Simulation summary

According to DFT-PBEsol, Mn3AlC in Pm-3m has a volume of 10.6 Å^3/atom.

According to SevenNet-0 (machine-learned potential), Cs2O6IBr in Cm (remark: without LO-TO splitting) has a maximum zone-center phonon frequency (no LO-TO splitting) of 772 cm⁻¹.

At the DFT-PBEsol level, SnGeSi2O8 in Imm2 (+2.4% biaxial strain in the (100) plane, other dimensions held) shows an average in-plane normal stress (+ tensile, − compressive) of 14.24 GPa.

According to DFT-PBE, cubic perovskite SrNbO3 in Pm-3m (+2.4% biaxial strain in the (001) plane, other dimensions held) (remark: doubtful) has a ΔE vs. the undeformed cell of 17.80 meV atom⁻¹.

According to DFT-PBEsol, BaSrMo2O6 in P4/mmm has a unit-cell edge length a of 3.988 Å, a c-axis lattice parameter of 7.972 Å, a crystal density of 6.716 g/cm3, a nearest-neighbor distance averaged over all atoms of 2.149 Å, a minimum first-shell coordination distance d_min of Mo of 1.963 Å and a first-shell Mo bond distance (max.) of 2.023 Å.

At the DFT-PBEsol level, CaFeH3 in Pm-3m (remark: doubtful) shows a mean density of states in a window of roughly ±0.2 eV centred on EF of 0.239 states/eV per atom and a spin polarization P close to the Fermi level of -3.89 %.

At the PBE+D3(BJ) level, CdIn2SnO4 in P-3m1 shows an E_f of -0.97 eV/atom.

At the DFT-PBE level, ordered Zr0.5Ti0.5N in P-6m2 shows a volume of 10.9 Å^3/atom.

At the PET-OMat-S (machine-learned potential) level, In4Ga2SbAs5 in C2 shows an E_f of -0.22 eV/atom.

According to DFT-PBEsol, ordered MgS0.5Se0.5 in R-3m (-1.2% biaxial strain in the (11-20) plane) has an effective mass of electrons of 0.32 mₑ.

According to DFT (LDA), Sn3SO6 in Cmcm (at 2 GPa) has a computed Eg^dir of 2.135 eV.

According to MACE-MPA-0+D3(BJ) (machine-learned potential), ordered GaTe0.5Se0.5 in P-3m1 (-1.2% uniaxial strain along [0001]) has a volume of 26.8 Å^3/atom.

According to rigid-ion Morse (force field), cobalt ferrite (CoFe2O4) in Fd-3m (+1.5% biaxial strain in the (001) plane, other dimensions held) has a ΔE vs. the undeformed cell of 5.426 meV atom⁻¹ and an average in-plane normal stress (+ tensile, − compressive) of 5.433 GPa.

At the DFT-PBEsol level, La2S2Te in I4/mmm (at 2 GPa) shows a unit-cell edge length a of 4.472 Å, a c-axis lattice parameter of 13.85 Å, a crystal density of 5.632 g/cm3 and a nearest-neighbor distance averaged over all atoms of 2.921 Å.

According to DFT-PBE, ordered In0.5Al0.5P in R3m has an effective mass of electrons of 0.12 mₑ.

According to DFT-r2SCAN, RbLaOSe in Pmm2 has a volume of 32.2 Å^3/atom.

At the DFT-PBEsol level, ZrSi3C4 in Pm (at 3 GPa) shows a volume of 12.4 Å^3/atom.

According to DFT-r2SCAN, Li5ZrNAs2 in P4/mmm has a volume of 15.2 Å^3/atom.

According to DFT-PBEsol, CuZnAs in F-43m (+1% biaxial strain in the (001) plane) has a volume of 16.4 Å^3/atom.

At the DFT-PBE level, Ta8C5 in R-3m (-1.5% uniaxial strain along [0001]) shows a unit-cell edge length a of 6.280 Å, a c-axis lattice parameter of 15.02 Å, a crystal density of 14.64 g/cm3, a nearest-neighbor distance averaged over all atoms of 2.186 Å, a minimum first-shell coordination distance d_min of C of 2.180 Å and a first-shell C bond distance (max.) of 2.206 Å.

At the DFT-PBEsol level, TaW4 in C2/m (-2.4% biaxial strain in the (001) plane) shows a first-shell Ta bond distance (max.) of 2.819 Å and an out-of-plane strain normal to (001) of 2.408 %.

At the DFT-PBE level, Y2ScAlO6 in Fm-3m shows a hole effective mass mh* harmonically averaged over directions of 0.835 mₑ.

According to DFT-r2SCAN, SrCrGeO5 in C2/c has a magnetic moment of 0.25 μ_B/atom.

According to PET-MAD-S 1.6 (machine-learned potential), SnPbSe2 in R-3m (-3.6% biaxial strain in the (10-10) plane, other dimensions held) has a ΔE vs. the undeformed cell of 27.79 meV atom⁻¹ and an average in-plane normal stress (+ tensile, − compressive) of -4.723 GPa.